r2SCAN predicts that Y3Pt4Si4 [Immm] has an interband part of Im ε(ω) at a photon energy of 0.5 eV of 19, an interband part of Im ε(ω) at a photon energy of 0.75 eV of 16, an interband part of Im ε(ω) at a photon energy of 1 eV of 13, an interband part of Im ε(ω) at a photon energy of 1.25 eV of 10, an interband part of Im ε(ω) at a photon energy of 1.5 eV of 12 and an interband part of Im ε(ω) at a photon energy of 2 eV of 20. r2SCAN predicts that monoclinic Sr3In4Al2 [#12] has an interband part of Im ε(ω) at a photon energy of 3 eV of 13 and an interband part of Im ε(ω) at a photon energy of 5 eV of 3.8.